DFT results

We ran transition-state theory on PBEsol on a single Mo adatom on Ru(0001) with Cr in a quarter of its top layer (remark: not checked against measurements; the added element's arrangement is assumed) and found that its rate constant k_hop(25 °C) per path, easiest direction is 3.9 s⁻¹, its rate constant k_hop(100 °C) per path, easiest direction is 970 s⁻¹, its rate constant k_hop(250 °C) per path, easiest direction is 520000 s⁻¹ and its rate constant k_hop(400 °C) per path, easiest direction is 1.7e+07 s⁻¹.